[r²SCAN on HSE06 geometries] GaN (gallium nitride), mercury substituting for gallium, charge +1, spin 1, about Cs symmetry, nucleus: Ga with 4 N at 1.93 to 1.96 Å, 3.92 Å from the atom with the most spin, mean of 2 alike (remark: the isotropic part lacks core polarization; in a test radical the isotropic part was over 25% off the all-electron value): gallium-69 contact hyperfine constant = -20.2 MHz, ⁶⁹Ga anisotropic hyperfine parameter b (A∥ = a + 2b) = 1.16 MHz